Computed values

## ZrVB2 (#123)
r2SCAN results
remark: without LO-TO splitting
highest zone-center phonon: 715 cm⁻¹

## fluorite-type cobalt disilicide
PET-MAD-S 1.6 (machine-learned potential) results
remark: without LO-TO splitting
highest zone-center phonon: 305 cm⁻¹

## Al3P2As (I-4m2)
PBEsol results
remark: without LO-TO splitting
highest zone-center phonon: 436 cm⁻¹

## strontiofluorite (strontium fluoride), at 12 GPa
PBE results
remark: without LO-TO splitting
highest zone-center phonon: 337 cm⁻¹
observed: SrF2 (fluorite, Fm-3m) at ambient pressure: highest zone-centre phonon 383 cm⁻¹ (300 K)